Calculated properties

- Ru3Pt3Ga10 intermetallic (space group P-4n2): r2SCAN E_form -0.52 eV atom⁻¹